Simulation summary

delafossite CuAlO₂ (R3̄m) was studied in RPBE, where its formation enthalpy equals -1.89 eV/atom.